Calculated properties

r²SCAN+rVV10 predicts that initially clean anatase TiO2(101) after adsorption of 7.8 HCl/nm² (1.16 nm² cell) (remark: from a provisional projection) has a mean Cl-Ti ICOHP (added Cl bonded to 1 Ti) of -4.19 eV and a mean Cl-Ti bond order ICOBI (added Cl bonded to 1 Ti) of 0.85.